When the reaction O-H* + Ru(EtCp)(dmpd) → O-Ru(EtCp)* + Hdmpd (Ru(EtCp)(dmpd) = (2,4-dimethylpentadienyl)(ethylcyclopentadienyl)ruthenium) on a-Al$_2$O$_3$ slab with 7.2 surface OH per nm² (1.11 nm² cell) is calculated with r2SCAN+rVV10 (remark: this method missed its lab check on barriers; crowded by its periodic images; one patch of a glass that a learned potential made; the slab has a lower form), the E$_{TS}$ − E$_{IS}$, with the adsorbed state as initial state (IS) is 1.27 eV and the transition-state energy referenced to the reactants at infinite separation is 0.03 eV.